Calculated properties

- alpha-cristobalite SiO₂(101) with mixed OSiMe3/OH termination (2.4 and 2.4 groups/nm², respectively), band of the antisymmetric deformation of CH3 bonded to Si (6 modes per cell) at the reacting site after the step O-H* + HfCl4 → O-HfCl3* + HCl, supercell cross-section 1.6 nm²: r2SCAN+rVV10 (remark: such values missed their lab check in r2SCAN+rVV10; one of several forms of this termination; the product may have lower forms) lowest harmonic frequency in the band 1435 1/cm, max. harmonic freq. in the band 1450 1/cm
- bare Cu(111) surface, band of the antisymmetric Mo-C stretch of C bonded to Mo and O (3 modes per cell) at the reacting site after the step Mo(CO)6 → Mo(CO)5* + CO*, supercell cross-section 0.9 nm²: r2SCAN+rVV10 (remark: such values missed their lab check in r2SCAN+rVV10; the product may have lower forms) lowest harmonic frequency in the band 385 1/cm, max. harmonic freq. in the band 401 1/cm
- pristine α-Al₂O₃(0001), band of the antisymmetric Al-O stretch of O bonded to three Al and Mo (2 modes per cell) at the reacting site after the step MoCl5 → MoCl4* + Cl*, supercell cross-section 1.4 nm²: r2SCAN+rVV10 (remark: such values missed their lab check in r2SCAN+rVV10; the product may have lower forms; less sure, as it couples to atoms that were held) lowest harmonic frequency in the band 707 1/cm, max. harmonic freq. in the band 740 1/cm
- bare (1̄11) surface of monoclinic HfO₂, band of the antisymmetric C-H stretch of CH3 bonded to N (the 3rd highest in wavenumber of 3 such; 2 modes per cell) at the reacting site after the step SiMe2(NMe2)2 → SiMe2(NMe2)* + NMe2*, supercell cross-section 1.3 nm²: r2SCAN+rVV10 (remark: such values missed their lab check in r2SCAN+rVV10; the product may have lower forms) lowest harmonic frequency in the band 2919 1/cm, max. harmonic freq. in the band 2935 1/cm
- amorphous InGaZnO₄ with 6.9 OH/nm², band of the umbrella of CH3 bonded to C (3 modes per cell) at the reacting site before the step O-H* + O-SiH2(NHtBu)* → (O)2SiH2* + tBuNH2 (earlier: SiH2(NHtBu)2 binds at O-H and loses NHtBu as tBuNH2), supercell cross-section 1.2 nm²: r2SCAN+rVV10 (remark: such values missed their lab check in r2SCAN+rVV10; one small patch, and a learned potential made the glass) lowest harmonic frequency in the band 1377 1/cm, max. harmonic freq. in the band 1406 1/cm, harmonic vibrational frequency for an electric field normal to the surface 1385 1/cm, ω_harm (E ∥ surface) 1391 1/cm
- AlN(101̄0) slab with a single H adsorbed on every top-layer N and a single OH on every top-layer Al, band of the O-H stretch of weakly hydrogen-bonded OH bonded to Al (3 modes per cell) at the reacting site before the step O-H* + Hf(NMe2)4 → O-Hf(NMe2)3* + HNMe2, supercell cross-section 0.9 nm²: r2SCAN+rVV10 lowest harmonic frequency in the band 3751 1/cm, max. harmonic freq. in the band 3760 1/cm
- Ir(111) + 1/4 ML O (fcc hollows, 2×2), band of the bend of CH bonded to two C and Ru (mixed with the skeletal bend at CH bonded to two C and Ru; the 6th highest in wavenumber of 7 such; 11 modes per cell) at the reacting site after the step RuCp2 → C10H9Ru* + H* (RuCp2 dissociates at a C-H bond of a ring), supercell cross-section 1.0 nm²: r2SCAN+rVV10 (remark: such values missed their lab check in r2SCAN+rVV10; the product may have lower forms) lowest harmonic frequency in the band 819 1/cm, max. harmonic freq. in the band 917 1/cm
- bare Ru(0001) surface, band of the antisymmetric deformation of CH3 bonded to N (the lower in wavenumber of 2 such; 2 modes per cell) at the reacting site after the step Ti(NMe2)4 → Ti(NMe2)3* + NMe2*, supercell cross-section 1.0 nm²: r2SCAN+rVV10 (remark: such values missed their lab check in r2SCAN+rVV10; the product may have lower forms) lowest harmonic frequency in the band 1361 1/cm, max. harmonic freq. in the band 1392 1/cm
- β-Si₃N₄(0001) with OH and NH coverages of 6.0 and 6.0 nm⁻², band of the Si-O stretch of OH bonded to Si (4 modes per cell) at the reacting site before the step O-H* + Hf(NMe2)4 → O-Hf(NMe2)3* + HNMe2, supercell cross-section 1.5 nm²: r2SCAN+rVV10 (remark: such values missed their lab check in r2SCAN+rVV10) lowest harmonic frequency in the band 913 1/cm, max. harmonic freq. in the band 929 1/cm, harmonic vibrational frequency for an electric field normal to the surface 928 1/cm, ω_harm (E ∥ surface) 917 1/cm
- clean (2 × 1) Si(001) surface, band of the bend of CH bonded to three Si (mixed with the scissor of AsH2 bonded to Si; 3 modes per cell) at the reacting site after the step AsH3(g) → AsH2* + H* (at the two atoms of one dimer (bare Si and bare C)), supercell cross-section 2.4 nm²: r2SCAN+rVV10 (remark: the product may have lower forms) lowest harmonic frequency in the band 953 1/cm, max. harmonic freq. in the band 972 1/cm
- 4H-SiC(0001) with each surface Si atom singly terminated by hydrogen, band of the torsion of CH3 bonded to N (mixed with the skeletal bend at Hf bonded to three N and Si; rock of CH3 bonded to N; 4 modes per cell) at the reacting site after the step Si-H* + Hf(NMe2)4 → Si-Hf(NMe2)3* + HNMe2, supercell cross-section 1.0 nm²: r2SCAN+rVV10 (remark: the product may have lower forms) lowest harmonic frequency in the band 334 1/cm, max. harmonic freq. in the band 361 1/cm, harmonic vibrational frequency for an electric field normal to the surface 350 1/cm, ω_harm (E ∥ surface) 360 1/cm
- 2×1-reconstructed (100) face of germanium with one hydrogen atom chemisorbed on every dimer atom, band of the rock of CH3 bonded to N (mixed with the rock of CH3 bonded to C; the lower in wavenumber of 2 such; 2 modes per cell) at the reacting site after the step Ge-H* + Hf(NEtMe)4 → Ge-NEtMe* + HfH(NEtMe)3, supercell cross-section 1.3 nm²: r2SCAN+rVV10 (remark: the product may have lower forms) lowest harmonic frequency in the band 1104 1/cm, max. harmonic freq. in the band 1130 1/cm
- OH-covered β-Ga₂O₃(010) with 5.8 terminal OH nm⁻² and 5.8 bridging OH nm⁻², band of the antisymmetric Ga-O stretch of OH bonded to two Ga (mixed with the Ga-O stretch of OH bonded to Ga; 8 modes per cell), supercell cross-section 1.4 nm²: r2SCAN+rVV10 (remark: such values missed their lab check in r2SCAN+rVV10; noisy force constants; less sure, as it couples to atoms that were held) lowest harmonic frequency in the band 571 1/cm, max. harmonic freq. in the band 615 1/cm, harmonic vibrational frequency for an electric field normal to the surface 584 1/cm, ω_harm (E ∥ surface) 591 1/cm
- clean GaAs(110) slab, band of the antisymmetric deformation of CH3 bonded to Si (mixed with the antisymmetric deformation of CH3 bonded to N; umbrella of CH3 bonded to N; 7 modes per cell) at the reacting site after the step SiMe3(NMe2) → SiMe3* + NMe2*, supercell cross-section 1.4 nm²: r2SCAN+rVV10 (remark: the product may have lower forms) lowest harmonic frequency in the band 1417 1/cm, max. harmonic freq. in the band 1454 1/cm
- bare Al(111), band of the antisymmetric Si-C stretch of CH3 bonded to Si (mixed with the rock of CH3 bonded to Si; 2 modes per cell) at the reacting site after the step SiMe3(NMe2) → SiMe3* + NMe2*, 1.1 nm² cell: r2SCAN+rVV10 (remark: such values missed their lab check in r2SCAN+rVV10; the product may have lower forms) lowest harmonic frequency in the band 666 1/cm, max. harmonic freq. in the band 682 1/cm
- bare Rh(111) surface, band of the C-H stretch of CH bonded to two C and Rh (the higher in wavenumber of 2 such; 4 modes per cell) at the reacting site before the step C5H5* + H* → CpH (earlier: CpH dissociates at a bond to H), supercell cross-section 1.0 nm²: r2SCAN+rVV10 (remark: such values missed their lab check in r2SCAN+rVV10) lowest harmonic frequency in the band 3147 1/cm, max. harmonic freq. in the band 3171 1/cm